Calculated properties

* bare TiN(100), Mo(CO)6 adsorbed on a full inhibitor layer of diethyl sulfide (bound by Et2S → C2H5S* + C2H5*; 2.2 per nm²), 1.78 nm² cell: rev-vdW-DF2//r2SCAN+rVV10 (remark: not checked against measurements) ΔE_ads for the molecularly adsorbed state (negative = stable) -0.84 eV
* bare W(110), MoO2Br2 adsorbed on a full inhibitor layer of butanethiol (bound by BuSH → C4H9S* + ½ H2; 6.1 per nm²), less one molecule per cell,, 1.48 nm² cell: optB88-vdW//r2SCAN+rVV10 (remark: not checked against measurements; it binds more strongly between the inhibitors; the adsorbed precursor is ionized, so this holds only at about one per cell; the reference layer relaxed to a lower form) ΔE_ads for the molecularly adsorbed state (negative = stable) -1.13 eV